Simulation summary

Within HSE06 on r²SCAN geometries, a Ga atom (bonded to 4 O; to 5 O without the defect; 2.70 Å from the defect) at an O vacancy (charge +2; the missing O was bonded to 1 In, 1 Ga and 2 Zn; nearest metals Zn at 1.8 Å, Zn at 1.8 Å, Ga at 2.7 Å, In at 3.0 Å and Zn at 3.0 Å) in amorphous InGaZnO₄ quenched at 3 K/ps (remark: such values missed their lab check; a learned potential made the glass; includes a lasting rearrangement of the glass) is found to have a quadrupole coupling C_Q of ⁷¹Ga of 16.8 MHz.